{"formula": "VW3", "sg": "Cmcm", "xc": "MACE-MPA-0 (machine-learned potential)", "remark": "without LO-TO splitting", "highest-frequency Γ mode without LO–TO splitting [1/cm]": 288}